Computed values

Crystal; Space group; Functional; Remark; Compression modulus [GPa]
BaAuSn; Imm2, #44; GGA-PBEsol; -; 50
HfMoPtS6; P3m1, #156; rVV10; -; 47
ordered Ga0.5Al0.5As0.5P0.25Sb0.25; P2, #3; GGA-PBEsol; -; 68
Zr6CuAg; Pm-3, #200; MACE-MPA-0 (machine-learned potential); -; 115
Ga7P2As3Sb2; R3m; GGA-PBEsol; -; 65
NaCaSeCl; R3m, #160; PET-OMat-S (machine-learned potential); -; 25
Fe2Co3Pd; P4mm, #99; SevenNet-0 (machine-learned potential); doubtful: it relaxed to a cell whose proportions differ from the given one's by over 8%; 105
NaMg4Sb3; R-3m, #166; PET-MAD-S 1.6+D3(BJ) (machine-learned potential); -; 32